First-principles data

aluminum sulfide (Cc, No. 9) | r2SCAN meta-GGA | volume 21.7 Å³ per atom